Compound & Symmetry & Functional & Bader volume averaged over Sr sites [Å3] & Bader volume averaged over Zn sites [Å3] & Bader volume averaged over Ga sites [Å3] \\
\hline
Sr2ZnGa3 & Cm & r²SCAN & 19.8 & 22.7 & 26.0 \\